Calculated properties

| compound | case | method | shortest distance from the molecule's N to the surface's H [Å] |
|---|---|---|---|
| (2×1)-reconstructed Si(100) with each dimer capped by one NH₂ and one H (NH₂ groups all on the same side of the row) | (cyclopentadienyl)tris(dimethylamido)hafnium adsorbed, 1.18 nm² cell | r²SCAN+rVV10 | 2.24 |